With PBEsol ΔSCF on r2SCAN+rVV10 geometries, we obtain for an N atom (in C4H12NSi; bonded to 2 C and Si, and to Si of the surface) of reacted SiMe3(NMe2) (split into C4H12NSi (on C and Si) and CH3 (on Si)) on non-passivated (11-20) surface of 4H-SiC (coverage 0.93 per nm²) (remark: its lab check passed, but had no case like this; other products may be lower) a N 1s core-level binding energy (CLBE, from the surface's pre-adsorption vacuum level, aligned to one measured peak) of 405.68 eV. With DFT (r2SCAN), we obtain for a free-standing 1.13 nm thick (112) film of NbAs [I41md] (10 atomic layers, unlike faces with the top one Nb-terminated, with 3.2 Cl atoms/nm² adsorbed in an ordered layer on the top face) (remark: magnetic here, unlike the bulk, perhaps spuriously) a relaxed interlayer distance between layers 1 and 2 from the top of 0.133 Å, a relaxed interlayer distance between layers 2 and 3 from the top of 1.981 Å and a relaxed interlayer distance between layers 3 and 4 from the top of 0.429 Å. With r2SCAN with half a core hole, we obtain for an O atom (of a hydroxyl; neighbours In at 2.20 Å (which has 6 O), In at 2.24 Å (5 O), In at 2.26 Å (5 O); H at 0.980 Å; 0.98 Å from the defect) at interstitial H (charge +1; as a hydroxyl; nearest metals Zn at 2.5 Å, Ga at 2.6 Å, In at 2.6 Å, In at 2.7 Å and In at 2.7 Å) in amorphous oxide with a metal composition of In:Ga:Zn = 2:3:1 (1 eV broadening, energy scale calibrated to ZnO's measured peak) (remark: not checked against measurements; a learned potential made the glass) an O K-edge XAS peak cross-section (1st of 2 peaks) of 0.78 Mb and an oxygen K-edge photoabsorption cross section at peak 2 of 2 of 1.80 Mb. With B2GP-PLYP-D3(BJ)//ωB97X-D3(BJ), we obtain for the gas-phase dissociative ionization e⁻ + LaCl2(NHtBu) → LaCl2 + NHtBu⁺ (rearranged) + 2 e⁻ (remark: not checked against measurements) a thermochemical threshold at 0 K of 8.93 eV.